First-principles data

r2SCAN on r2SCAN+rVV10 geometries predicts that a surface Ni atom (bonded to H and 4 Si, and to Si of the adsorbate; 0.2 Å above the adsorbate-free surface's top heavy atom) beside intact adsorbed SiH3(NEt2) on clean NiSi(010) slab (Miller indices referred to the Pnma cell with b shortest) (areal coverage of 0.89 per square nanometer) (remark: the thin slab distorts; the surface is metastable, as it has a lower form) has a Bader charge on Ni in the ground state of -0.52 e and a final-state partial charge on Ni from Bader analysis, including the charge of the core hole of -0.12 e.